{"compound": "AlCpI2 adsorbed on Al-terminated Ni2Al3(10-11)", "method": "detailed balance with unit sticking on r2SCAN+rVV10//rev-vdW-DF2", "remark": "the same calculation in rev-vdW-DF2 missed its lab check on binding energies; an adsorbate's ring lies on the surface, and has nearly left its metal; some starts fell apart, so it may be short-lived", "desorption rate constant at 200 °C, log10(k/s⁻¹)": -10.5, "desorption rate constant at 300 °C, log10(k/s⁻¹)": -5.3, "desorption rate constant at 400 °C, log10(k/s⁻¹)": -1.8}
{"compound": "CH3CH2CH3 adsorbed on Ir(100)", "method": "detailed balance with unit sticking on optB88-vdW//rev-vdW-DF2", "remark": "the same calculation in rev-vdW-DF2 missed its lab check on binding energies", "desorption rate constant at 200 °C, log10(k/s⁻¹)": 9.9, "desorption rate constant at 300 °C, log10(k/s⁻¹)": 10.8, "desorption rate constant at 400 °C, log10(k/s⁻¹)": 11.4}